First-principles data

ε-Cu<sub>3</sub>Sb [Pmmn] by PBEsol -> ΔH<sub>f</sub> 0.07 eV atom⁻¹ [measured: Cu3Sb (phase not stated): formation enthalpy -2.5 kcal/mol (298 K)]
Ag<sub>3</sub>CuIr<sub>4</sub>(SO<sub>4</sub>)<sub>8</sub> [C2/m] by HSE06 -> calculated electronic band gap 3.05 eV
Ag2S3 [Fdd2] by r2SCAN -> calculated electronic band gap 1.24 eV
cubic GaSb by HSE06 -> magnetic moment 0.00 Bohr magnetons per atom
BiSb<sub>2</sub>Te<sub>3</sub> [P-3m1] by LDA -> G 28 GPa, elastic modulus 71 GPa
V2Co [I4/mmm] by r2SCAN -> ΔH<sub>f</sub> -0.08 eV atom⁻¹
wolframite NiWO<sub>4</sub> by r2SCAN+U -> elongation of the crystal's equilibrium form 1.13, flatness of the minimum-surface-energy crystal shape 1.248, fraction of the Wulff shape covered by the predominant {hkl} family 25 %, Wulff-shape surface energy Σγ_hkl A<sub>hkl</sub>/ΣA_hkl 0.94 J m⁻², formation energy at a particle size of 5 nm -1.858 eV atom⁻¹, sphericity Ψ of the equilibrium particle shape 0.92
CrB-type ScSi by r2SCAN+rVV10 -> B<sub>0</sub> 109 GPa
Sc<sub>7</sub>Rh<sub>2</sub>Te<sub>2</sub> [Imm2] by PBEsol -> ΔH<sub>f</sub> -0.84 eV atom⁻¹
LiNbF<sub>6</sub> [R-3] by r2SCAN+rVV10 -> electron band mass 17.62 mₑ
Y<sub>3</sub>TaPt<sub>12</sub> [P4/mmm] by r2SCAN -> density 17.24 g/cm3, signed distance to the hull of all other phases (positive above) 2 meV/atom, cohesive energy E<sub>c</sub> 6.51 eV atom⁻¹, electronic density of states at the Fermi level N(E<sub>F</sub>) 0.43 per eV per atom
La3Pd4P4 [Immm], (107) surface by r2SCAN -> work function Φ 3.46 eV